Sr₂Pd₆In (C2/m); r2SCAN meta-GGA; interband ε2 (0.5 eV): 46; interband ε2 (0.75 eV): 51; interband ε2 (1 eV): 32; interband ε2 (1.25 eV): 27; interband ε2 (1.5 eV): 24; interband ε2 (2 eV): 16
ZrCo2Ga5 (I4/mmm); r2SCAN meta-GGA; interband ε2 (3 eV): 17; interband ε2 (5 eV): 13
LaYNi₂ (Pmc2₁); r2SCAN meta-GGA; interband ε2 (3 eV): 13; interband ε2 (5 eV): 5.9
Pd₁₂AgAl₃ (P4/mmm); r2SCAN meta-GGA; interband ε2 (3 eV): 11; interband ε2 (5 eV): 5.4
YPt₂Sn (P6₃/mmc); r2SCAN meta-GGA; interband ε2 (0.5 eV): 38; interband ε2 (0.75 eV): 20; interband ε2 (1 eV): 39; interband ε2 (1.25 eV): 27; interband ε2 (1.5 eV): 15; interband ε2 (2 eV): 11
LaYSn (I4/mmm); r2SCAN meta-GGA; interband ε2 (0.5 eV): 22; interband ε2 (0.75 eV): 18; interband ε2 (1 eV): 16; interband ε2 (1.25 eV): 19; interband ε2 (1.5 eV): 21; interband ε2 (2 eV): 16
Au₆Ga₂Ge (C2/m); r2SCAN meta-GGA; interband ε2 (3 eV): 7.8; interband ε2 (5 eV): 5.2
V₂Co₂Pd (P4/mbm); r2SCAN meta-GGA; interband ε2 (3 eV): 31; interband ε2 (5 eV): 8.1
RuPt₃ (P4/mmm); r2SCAN meta-GGA; interband ε2 (0.5 eV): 204; interband ε2 (0.75 eV): 129; interband ε2 (1 eV): 96; interband ε2 (1.25 eV): 56; interband ε2 (1.5 eV): 38; interband ε2 (2 eV): 25
Ca₂LaPt₂ (P2₁/m); r2SCAN meta-GGA; interband ε2 (3 eV): 8.6; interband ε2 (5 eV): 5.9
Ca2FePdN (P4/mmm); r2SCAN meta-GGA; interband ε2 (3 eV): 8.6; interband ε2 (5 eV): 3.1
Sc2ZrCu4Si4 (Immm); r2SCAN meta-GGA; interband ε2 (3 eV): 17; interband ε2 (5 eV): 11
AgHf₄N₃ (R-3m); r2SCAN meta-GGA; interband ε2 (0.5 eV): 80; interband ε2 (0.75 eV): 102; interband ε2 (1 eV): 59; interband ε2 (1.25 eV): 33; interband ε2 (1.5 eV): 26; interband ε2 (2 eV): 17
ordered YTe₀.₇₅Se₀.₂₅ (R-3m); r2SCAN+rVV10; interband ε2 (0.5 eV): 36; interband ε2 (0.75 eV): 21; interband ε2 (1 eV): 32; interband ε2 (1.25 eV): 11; interband ε2 (1.5 eV): 6.1; interband ε2 (2 eV): 3.2
VMoP (Pnma); r2SCAN meta-GGA; interband ε2 (3 eV): 18; interband ε2 (5 eV): 8.3
La₂Ru₂Ge (C2/c); r2SCAN meta-GGA; interband ε2 (3 eV): 18; interband ε2 (5 eV): 8.5